When unstrained Pt3Al (phase not stated) is measured, the density is 17.453 g/cm³ (X-ray). When Pt3Al [Pm-3m] (-0.8% biaxial strain in the (001) plane) is calculated with DFT-r2SCAN, the ρ is 17.39 g/cm3, the mean nearest-neighbor separation is 2.729 Å, the smallest first-neighbour distance of aluminum is 2.729 Å, the maximum distance from Al to its first-shell neighbors is 2.752 Å and the lattice strain perpendicular to the (001) planes is 0.850 %.
We ran DFT-PBE on GaInB$_{2}$N$_{4}$ [R3m] and found that its calculated VBM–CBM gap is 0.64 eV.